First-principles data

r2SCAN+D3(BJ) gives α-tetrathiafulvalene (C6H4S4) in P2_1/c (at 1.5 GPa) (remark: doubtful) an average electron effective mass of 1.17 m0.
r2SCAN+D3(BJ) gives C16H10ZnN4O2 in P-1 (remark: doubtful) an average electron effective mass of 6.23 m0.
GLLB-SC predicts that AuTaBr6 in R-3 (at 8 GPa) has an average electron effective mass of 0.86 m0.
mBEEF predicts that InRhF6 in R-3 has an average electron effective mass of 1.82 m0.
DFT-r2SCAN predicts that Na3NbSe2Te2 in Fmm2 has an average electron effective mass of 1.02 m0.
vdW-DF-C09 predicts that SiF4 in C2/c has an average electron effective mass of 0.65 m0.
r2SCAN+D3(BJ) predicts that Si3GeO8 in I-42m has an average electron effective mass of 0.51 m0.
r2SCAN+D3(BJ) gives AlGaS2Se in Cmc2_1 (biaxial ε∥ = +0.8%, (010) plane) an average electron effective mass of 0.42 m0.
DFT-PBEsol gives RbK4CuAs2 in R-3m (using the RbK4CuSb2 cell parameters) (remark: doubtful: the gap is so narrow that the bands may be inverted) an average electron effective mass of 0.17 m0.
rVV10 predicts that C12H14Cl4N4O2Pt in P-1 (at 4.5 GPa) has an average electron effective mass of 2.42 m0.
DFT-HSE06 predicts that MgB2GeO6 in R-3 has an average electron effective mass of 1.02 m0.
HISS+SOC gives C10H8I2N2Ni in C2/c (remark: doubtful) an average electron effective mass of 3.57 m0.
r2SCAN+rVV10 predicts that BTe in Fmm2 (strained +1.12% in shear between [010] and [100]) (remark: doubtful) has an average electron effective mass of 0.36 m0.
DFT-r2SCAN gives HgTl2PbBr4 in C2/m (biaxial ε∥ = -1%, (100) plane) an average electron effective mass of 0.34 m0.
DFT (LDA) predicts that TlNbOBr4 in C2 (biaxial ε∥ = +0.8%, (010) plane) has an average electron effective mass of 0.76 m0.
As measured, RbI (Fm-3m) has an electron mass of 0.72 m_e (polaron mass, low temperature, cyclotron resonance). DFT-PBEsol predicts that RbI in R3m has an average electron effective mass of 0.33 m0.
DFT-HSE06 gives HgCoC4N4Se4 in I-4 an average electron effective mass of 4.46 m0.
DFT (LDA) predicts that tetragonal BiOBr has an average electron effective mass of 0.35 m0.
DFT-PBEsol predicts that β-Y2NCl3 in C2/m (+2.4% [010] uniaxial strain) has an average electron effective mass of 1.40 m0.
MGGAC gives SnPb4S3Se2 in I4/mmm an average electron effective mass of 0.17 m0.
DFT-r2SCAN predicts that MgAl2Te4 in Ama2 has an average electron effective mass of 0.22 m0.
HSE06+D3 predicts that C12H14N4O2 in P2_1/c (at 6 GPa) has an average electron effective mass of 1.72 m0.
DFT-PBEsol predicts that β-Bi2O3 (biaxial ε∥ = +1%, (001) plane) has an average electron effective mass of 0.31 m0.
DFT-r2SCAN gives La3YLu2O9 in P3m1 (-3% biaxial strain in the (10-10) plane, other dimensions held) an average electron effective mass of 1.85 m0.
MS1 predicts that YScTl2Te4 in P2/m (remark: doubtful) has an average electron effective mass of 0.68 m0.
DFT-PBEsol gives delafossite YCuO2 in R-3m (biaxial ε∥ = +3%, (0001) plane) an average electron effective mass of 0.65 m0.
DFT-r2SCAN predicts that Mg8SSe7 in P3m1 (biaxial ε∥ = -4.5%, (0001) plane) has an average electron effective mass of 0.23 m0.
SCAN gives LiGaSe2 in Ibam an average electron effective mass of 0.41 m0.
TASK predicts that C8H12S4 in P-1 (at 1.5 GPa) (remark: doubtful) has an average electron effective mass of 2.05 m0.
DFT (LDA) predicts that Sn4H8N2S2 in C2/c has an average electron effective mass of 0.63 m0.
DFT-PBEsol predicts that BiNbO4 in Cmc2_1 (+2% [100] uniaxial strain) (remark: doubtful) has an average electron effective mass of 0.75 m0.
r2SCAN+D3(BJ)-ATM predicts that C9H6FNO3Se in P-1 (remark: doubtful) has an average electron effective mass of 3.11 m0.